Computed values

Formula & Case & Functional & Remark & Result \\
\hline
amorphous oxide with a metal composition of In:Ga:Zn = 4:2:3 & Ga atom (bonded to 4 O and 1 H; to 4 O without the defect; 2.06 Å from the defect) at interstitial H (charge -1; as H on metal; nearest metals In at 1.9 Å, Ga at 2.0 Å, Ga at 2.1 Å, Ga at 2.8 Å and Zn at 3.4 Å) & HSE06 on r2SCAN geometries & such values missed their lab check; a learned potential made the glass; usually not the lowest form at this charge & ⁷¹Ga quadrupolar coupling constant C_Q 20.2 MHz \\
InGaZnO$_{4}$ in a low-density amorphous state at 5.24 g/cm³ & Ga atom (bonded to 5 O at 1.88 to 2.09 Å), pristine, quenched model 1 & r2SCAN with semicore states & such values missed their lab check; a learned potential made the glass; the sign means little, as η is near 1 & ⁷¹Ga quadrupolar coupling constant C_Q 28.5 MHz \\
amorphous Ga-Zn-O with Ga:Zn = 1:1 & Ga atom (bonded to 4 O; 2.27 Å from the defect) at interstitial H (charge -1; as a hydroxyl; nearest metals Zn at 2.3 Å, Ga at 2.3 Å, Ga at 2.5 Å, Ga at 3.2 Å and Zn at 3.3 Å) & DFT (r2SCAN) & such values missed their lab check; a learned potential made the glass; it may ionize in a larger cell; metals trap two of the electrons, and in HSE06 such forms are almost never as stable as charge +1; includes a lasting rearrangement of the glass & ⁷¹Ga quadrupolar coupling constant C_Q 13.0 MHz; η (EFG) 0.68 \\
amorphous oxide with a metal composition of In:Ga:Zn = 1:4:1 & Ga atom (bonded to 4 O; 2.58 Å from the defect) at interstitial H (charge +1; as a hydroxyl; nearest metals Ga at 2.4 Å, Ga at 2.6 Å, In at 2.6 Å, Ga at 2.8 Å and Ga at 2.9 Å) & HSE06 on r2SCAN geometries & such values missed their lab check; a learned potential made the glass; includes a lasting rearrangement of the glass & ⁷¹Ga quadrupolar coupling constant C_Q 16.1 MHz \\
amorphous Ga-Zn-O with Ga:Zn = 2:1 & Ga atom (bonded to 5 O; 2.89 Å from the defect) at interstitial H (charge -1; as H on metal; nearest metals Ga at 1.6 Å, Ga at 2.1 Å, Ga at 2.9 Å, Zn at 3.1 Å and Zn at 3.2 Å) & HSE06 on r2SCAN geometries & such values missed their lab check; a learned potential made the glass; usually not the lowest form at this charge; includes a lasting rearrangement of the glass & ⁷¹Ga quadrupolar coupling constant C_Q -24.7 MHz \\
amorphous oxide with a metal composition of In:Ga:Zn = 1:2:1 & Ga atom (bonded to 5 O; 3.82 Å from the defect) at an O vacancy holding two H (charge 0; as two H on metals; the missing O was bonded to 1 In, 2 Ga and 1 Zn; nearest metals Ga at 1.8 Å, Ga at 2.1 Å, In at 2.1 Å, Zn at 2.6 Å and Zn at 3.6 Å) & HSE06 on r2SCAN geometries & such values missed their lab check; a learned potential made the glass & ⁷¹Ga quadrupolar coupling constant C_Q 27.1 MHz \\
amorphous oxide with a metal composition of In:Ga:Zn = 2:2:1 & Ga atom (bonded to 4 O; 3.17 Å from the defect) at interstitial H (charge -1; as H on metal; nearest metals Ga at 1.7 Å, Zn at 1.8 Å, Zn at 2.7 Å, Ga at 3.0 Å and Ga at 3.1 Å) & HSE06 on r2SCAN geometries & such values missed their lab check; a learned potential made the glass; usually not the lowest form at this charge & ⁷¹Ga quadrupolar coupling constant C_Q -15.6 MHz \\
amorphous oxide with a metal composition of In:Ga:Zn = 1:3:2 & Ga atom (bonded to 4 O at 1.81 to 1.88 Å), pristine, quenched model 1 & r2SCAN with semicore states & such values missed their lab check; a learned potential made the glass & ⁷¹Ga quadrupolar coupling constant C_Q 12.7 MHz \\
amorphous oxide with a metal composition of In:Ga:Zn = 3:1:2 & Ga atom (bonded to 4 O; 2.71 Å from the defect) at interstitial H (charge -1; as a hydroxyl; nearest metals In at 2.6 Å, In at 2.6 Å, Ga at 2.7 Å, Zn at 2.8 Å and In at 3.1 Å) & DFT (r2SCAN) & such values missed their lab check; a learned potential made the glass; it may ionize in a larger cell; metals trap two of the electrons, and in HSE06 such forms are almost never as stable as charge +1 & ⁷¹Ga quadrupolar coupling constant C_Q -7.8 MHz; η (EFG) 0.79 \\
amorphous In-Ga-O with In:Ga = 1:2 & Ga atom (bonded to 4 O; to 5 O without the defect; 2.51 Å from the defect) at interstitial H (charge -1; as a hydroxyl; nearest metals Ga at 2.5 Å, In at 2.6 Å, Ga at 2.7 Å, In at 2.7 Å and In at 3.5 Å) & DFT (r2SCAN) & such values missed their lab check; a learned potential made the glass; metals trap two of the electrons, and in HSE06 such forms are almost never as stable as charge +1; includes a lasting rearrangement of the glass & ⁷¹Ga quadrupolar coupling constant C_Q 25.4 MHz; η (EFG) 0.83 \\
amorphous Ga-Zn-O with Ga:Zn = 1:2 & Ga atom (bonded to 5 O; 3.73 Å from the defect) at an O vacancy (charge 0; the missing O was bonded to 2 Ga and 1 Zn; nearest metals Ga at 1.5 Å, Ga at 1.6 Å, Zn at 2.0 Å, Zn at 2.7 Å and Zn at 3.6 Å) & LAK on r2SCAN geometries & such values missed their lab check; a learned potential made the glass; the sign means little, as η is near 1 & ⁷¹Ga quadrupolar coupling constant C_Q 31.0 MHz \\
amorphous In-Ga-O with In:Ga = 1:5 & Ga atom (neighbours O at 1.94, 1.96, 1.99 and 1.99 Å; H at 1.60 Å; nearest metal Ga at 2.96 Å; 1.6 Å from the defect) at interstitial H (charge -1; as H on metal; nearest metals Ga at 1.6 Å, In at 2.5 Å, Ga at 3.0 Å, Ga at 3.2 Å and Ga at 3.5 Å) & HSE06 on r2SCAN geometries & such values missed their lab check; a learned potential made the glass; usually not the lowest form at this charge; the sign means little, as η is near 1 & ⁷¹Ga quadrupolar coupling constant C_Q -29.2 MHz; η (EFG) 0.98 \\
amorphous oxide with a metal composition of In:Ga:Zn = 2:1:2 & Ga atom (bonded to 5 O at 1.85 to 2.02 Å), pristine, quenched model 3 & LAK on r2SCAN geometries & such values missed their lab check; a learned potential made the glass; the sign means little, as η is near 1 & ⁷¹Ga quadrupolar coupling constant C_Q -11.0 MHz \\
amorphous Ga-Zn-O with Ga:Zn = 5:1 & Ga atom (bonded to 4 O; 3.43 Å from the defect) at an O vacancy (charge 0; the missing O was bonded to 3 Ga; nearest metals Ga at 1.5 Å, Ga at 1.6 Å, Ga at 2.2 Å, Ga at 3.4 Å and Ga at 3.7 Å) & LAK on r2SCAN geometries & such values missed their lab check; a learned potential made the glass & ⁷¹Ga quadrupolar coupling constant C_Q -18.2 MHz \\
amorphous Ga2O3 & Ga atom (bonded to 4 O; 3.85 Å from the defect) at an O vacancy (charge +2; the missing O was bonded to 3 Ga; nearest metals Ga at 1.9 Å, Ga at 2.1 Å, Ga at 2.3 Å, Ga at 3.0 Å and Ga at 3.1 Å) & DFT (r2SCAN) & such values missed their lab check; a learned potential made the glass; includes a lasting rearrangement of the glass & ⁷¹Ga quadrupolar coupling constant C_Q 22.1 MHz; η (EFG) 0.45 \\
amorphous Ga-Zn oxide (Ga:Zn = 1:5) & Ga atom (bonded to 4 O; 2.39 Å from the defect) at interstitial H (charge -1; as a hydroxyl; nearest metals Ga at 2.4 Å, Zn at 2.5 Å, Zn at 2.5 Å, Zn at 2.6 Å and Zn at 3.0 Å) & HSE06 on r2SCAN geometries & such values missed their lab check; a learned potential made the glass; it may ionize in a larger cell; metals trap two of the electrons, and in HSE06 such forms are almost never as stable as charge +1; includes a lasting rearrangement of the glass & ⁷¹Ga quadrupolar coupling constant C_Q -20.2 MHz \\